{"compound": "VP2O7", "space_group": "I212121", "method": "r²SCAN", "highest magnetic moment on any atom [μB]": 0.70, "volume magnetization μ_0M [T]": 0.00, "E(lowest non-FM order) − E(FM) [meV per magnetic atom]": -1}
{"compound": "tetragonal VTaO4", "space_group": "#119", "method": "HSE", "highest magnetic moment on any atom [μB]": 1.54, "volume magnetization μ_0M [T]": 0.00, "E(lowest non-FM order) − E(FM) [meV per magnetic atom]": -1}
{"compound": "CrBO3", "space_group": "Pnma", "method": "r²SCAN+U", "highest magnetic moment on any atom [μB]": 2.43, "volume magnetization μ_0M [T]": 0.00, "E(lowest non-FM order) − E(FM) [meV per magnetic atom]": -1}
{"compound": "orthorhombic ordered Hf7.5Ti3.5W0.5Mo0.5O24", "space_group": "#35", "method": "r²SCANh", "remark": "the magnetic order is undecided", "highest magnetic moment on any atom [μB]": 1.64}
{"compound": "rhombohedral Gd3O(CO3)3(OH)", "space_group": "#155", "method": "HSE", "remark": "the magnetic order is undecided", "highest magnetic moment on any atom [μB]": 6.83, "volume magnetization μ_0M [T]": 0.00, "E(lowest non-FM order) − E(FM) [meV per magnetic atom]": 0.0}
{"compound": "ZnMn3N antiperovskite", "method": "r²SCAN", "highest magnetic moment on any atom [μB]": 3.02, "volume magnetization μ_0M [T]": 0.00, "absolute value of the spin polarization at E_F [%]": 0.00, "E(lowest non-FM order) − E(FM) [meV per magnetic atom]": -23, "experimental value": "ordered moment 0.617 μB (cubic, for Mn, 4.2 K, Mn I site)"}
{"compound": "hexagonal Ba4Li3CsSb3", "space_group": "#187", "method": "r²SCAN+rVV10", "remark": "the magnetic order is undecided", "highest magnetic moment on any atom [μB]": 0.12, "volume magnetization μ_0M [T]": 0.04, "absolute value of the spin polarization at E_F [%]": 19}
{"compound": "triclinic V9HfO25", "space_group": "#2", "method": "r²SCAN+U", "remark": "the magnetic order is undecided", "highest magnetic moment on any atom [μB]": 0.76, "volume magnetization μ_0M [T]": 0.03, "E(lowest non-FM order) − E(FM) [meV per magnetic atom]": 0.0}
{"compound": "LiZn6Mo16TcO56", "space_group": "P1", "method": "r²SCAN", "remark": "the magnetic order is undecided", "highest magnetic moment on any atom [μB]": 2.11, "volume magnetization μ_0M [T]": 0.03, "E(lowest non-FM order) − E(FM) [meV per magnetic atom]": 0.0}
{"compound": "trigonal Pd6Co2Fe", "space_group": "#162", "method": "r²SCAN", "highest magnetic moment on any atom [μB]": 3.41, "volume magnetization μ_0M [T]": 0.86, "absolute value of the spin polarization at E_F [%]": 66, "E(lowest non-FM order) − E(FM) [meV per magnetic atom]": 9}
{"compound": "tetragonal MnScP", "space_group": "#129", "method": "r²SCAN", "highest magnetic moment on any atom [μB]": 3.14, "volume magnetization μ_0M [T]": 0.76, "absolute value of the spin polarization at E_F [%]": 57, "E(lowest non-FM order) − E(FM) [meV per magnetic atom]": 11}
{"compound": "cubic Ir3Ag3O11", "space_group": "#201", "method": "r²SCAN", "highest magnetic moment on any atom [μB]": 0.77, "volume magnetization μ_0M [T]": 0.00, "absolute value of the spin polarization at E_F [%]": 0.00, "E(lowest non-FM order) − E(FM) [meV per magnetic atom]": -22}
{"compound": "TaMoO4", "space_group": "Cmmm", "method": "r²SCAN", "highest magnetic moment on any atom [μB]": 1.57, "volume magnetization μ_0M [T]": 0.00, "E(lowest non-FM order) − E(FM) [meV per magnetic atom]": -146}
{"compound": "orthorhombic FeEu3O6", "space_group": "#36", "method": "r²SCAN+U", "highest magnetic moment on any atom [μB]": 5.96, "volume magnetization μ_0M [T]": 1.07, "E(lowest non-FM order) − E(FM) [meV per magnetic atom]": -10}
{"compound": "cubic Ir2Sm2O7", "space_group": "#227", "method": "r²SCAN", "remark": "4f moments left out; the magnetic order is undecided", "highest magnetic moment on any atom [μB]": 0.50, "volume magnetization μ_0M [T]": 0.17, "absolute value of the spin polarization at E_F [%]": 64, "E(lowest non-FM order) − E(FM) [meV per magnetic atom]": 0.0}
{"compound": "triclinic TcAl7Ag8F32", "space_group": "#2", "method": "r²SCAN", "remark": "the magnetic order is undecided", "highest magnetic moment on any atom [μB]": 1.17, "volume magnetization μ_0M [T]": 0.04, "E(lowest non-FM order) − E(FM) [meV per magnetic atom]": 0.0}
{"compound": "orthorhombic FeW3B3", "space_group": "#63", "method": "r²SCAN", "highest magnetic moment on any atom [μB]": 1.59, "volume magnetization μ_0M [T]": 0.25, "absolute value of the spin polarization at E_F [%]": 18, "E(lowest non-FM order) − E(FM) [meV per magnetic atom]": 28}
{"compound": "hexagonal YGd3BaSi3O13", "space_group": "#173", "method": "r²SCAN", "remark": "the magnetic order is undecided", "highest magnetic moment on any atom [μB]": 6.84, "volume magnetization μ_0M [T]": 0.00, "E(lowest non-FM order) − E(FM) [meV per magnetic atom]": -1}
{"compound": "Ta18N17", "space_group": "P-6m2", "method": "r²SCAN", "remark": "the magnetic order is undecided", "highest magnetic moment on any atom [μB]": 0.05, "volume magnetization μ_0M [T]": 0.02, "absolute value of the spin polarization at E_F [%]": 65}
{"compound": "triclinic Mn7Ag8PoF48", "space_group": "#1", "method": "r²SCAN", "remark": "the magnetic order is undecided", "highest magnetic moment on any atom [μB]": 2.37, "volume magnetization μ_0M [T]": 0.18, "E(lowest non-FM order) − E(FM) [meV per magnetic atom]": -1}
{"compound": "monoclinic Co8CuCa11Ge12O48", "space_group": "#5", "method": "r²SCAN+U", "highest magnetic moment on any atom [μB]": 0.68, "volume magnetization μ_0M [T]": 0.00, "E(lowest non-FM order) − E(FM) [meV per magnetic atom]": -7}
{"compound": "Fe2VGa", "space_group": "Fm-3m", "method": "r²SCAN", "highest magnetic moment on any atom [μB]": 2.19, "volume magnetization μ_0M [T]": 0.00, "absolute value of the spin polarization at E_F [%]": 0.00}
{"compound": "monoclinic Mn3Mg10O16", "space_group": "#12", "method": "r²SCAN+U", "highest magnetic moment on any atom [μB]": 2.65, "volume magnetization μ_0M [T]": 0.00, "E(lowest non-FM order) − E(FM) [meV per magnetic atom]": -1}
{"compound": "tetragonal TiMn3N4", "space_group": "#139", "method": "r²SCAN", "highest magnetic moment on any atom [μB]": 3.43, "volume magnetization μ_0M [T]": 0.00, "absolute value of the spin polarization at E_F [%]": 0.00, "E(lowest non-FM order) − E(FM) [meV per magnetic atom]": -49}